Calculated properties

## SnGe25Si14 (space group P-4), (1 0 0) face
DFT-r2SCAN results
surface energy per unit area: 1.26 J m-2

## Au2In3 (space group P63/mmc), (0001) surface
DFT-r2SCAN results
surface energy per unit area: 0.66 J m-2

## Na4In2Te3 (space group R-3m), (01-12) face
r2SCAN+rVV10 results
surface energy per unit area: 0.27 J m-2

## CsNbWN4 (space group R-3m), (0001) face
r2SCAN+rVV10 results
surface energy per unit area: 0.19 J m-2

## Cu6As (space group P63/m), (11-21) face
DFT-r2SCAN results
surface energy per unit area: 1.02 J m-2

## Ag16BiTa15O48 (space group R-3), (10-14) surface
DFT-r2SCAN results
remark: may be polar
surface energy per unit area: 1.13 J m-2

## Hf7AgGa2 (space group P4/mmm), (1 0 0) face
DFT-r2SCAN results
surface energy per unit area: 1.87 J m-2

## Tb3Au3GeSb3 (space group R3c), (10-11) face
DFT-r2SCAN results
surface energy per unit area: 1.02 J m-2

## Y5Ag2Sb2 (space group Cmce), (2 0 1) face
r2SCAN+rVV10 results
surface energy per unit area: 1.16 J m-2

## Ni3Mn3V4O16 (space group C2221), (1 1 1) face
r2SCAN+U results
surface energy per unit area: 1.10 J m-2

## LaSiO3 (space group P21/c), (1 0 -2) face
DFT-r2SCAN results
surface energy per unit area: 0.92 J m-2

## KCu3O4 (space group P4/mmm), (0 0 1) face
r2SCAN+U results
remark: may be polar
surface energy per unit area: 0.49 J m-2

## ZrAg6Al2 (space group I4/mmm), (1 0 7) face
DFT-PBEsol results
surface energy per unit area: 1.27 J m-2

## BaCu2Te2 (space group Pnma), (2 0 1) face
r2SCAN+rVV10 results
surface energy per unit area: 0.59 J m-2

## Hf6ON2 (space group P-31m), (21-31) surface
DFT-r2SCAN results
surface energy per unit area: 2.02 J m-2

## MnHfO3 (space group R3c), (11-26) surface
DFT-r2SCAN results
surface energy per unit area: 1.53 J m-2

## NaSc2HfTaN5 (space group Cm), (2 0 1) face
DFT-r2SCAN results
surface energy per unit area: 1.41 J m-2

## KNaTlGaF6 (space group P42/mmc), (1 1 1) face
DFT-r2SCAN results
surface energy per unit area: 0.52 J m-2

## Cu2Te3 (space group Pmma), (1 0 1) face
DFT-r2SCAN results
surface energy per unit area: 0.20 J m-2

## PtSbAs (space group Pnma), (011) surface
DFT-r2SCAN results
surface energy per unit area: 0.76 J m-2

## V3Ni (space group Pm-3n), (111) surface
DFT-r2SCAN results
surface energy per unit area: 2.83 J m-2

## Na2ZrSnTe4 (space group P2/c), (011) surface
r2SCAN+rVV10 results
surface energy per unit area: 0.43 J m-2

## BaCdH4 (space group Pnma), (2 1 0) face
DFT-r2SCAN results
surface energy per unit area: 0.30 J m-2

## CuNb2O6 (space group P21/c), (2 0 1) face
DFT-r2SCAN results
surface energy per unit area: 0.55 J m-2

## Mg10Ni3O16 (space group C2/m), (1 0 0) face, without spin polarization
r2SCAN+U results
surface energy per unit area: 1.99 J m-2

## TiV2Tc2 (space group I4/mmm), (1 0 2) face
DFT-r2SCAN results
surface energy per unit area: 3.25 J m-2

## Nb3WC4 (space group Pm-3m), (3 1 0) face
r2SCAN+rVV10 results
surface energy per unit area: 2.26 J m-2

## Ca7BeMn8Te8O48 (space group P3), (01-11) face
DFT-r2SCAN results
surface energy per unit area: 1.04 J m-2

## Sc2Re3Os (space group P63/mmc), (0001) face
DFT-r2SCAN results
surface energy per unit area: 2.68 J m-2

## Ta35WN18 (space group Cm), (0 1 0) face
DFT-r2SCAN results
surface energy per unit area: 3.03 J m-2

## HgSi2O4 (space group R-3m), (0001) face
DFT-r2SCAN results
surface energy per unit area: 0.51 J m-2

## CsRb3Cd4Cl12 (space group Pm), (001) surface
r2SCAN+rVV10 results
surface energy per unit area: 0.36 J m-2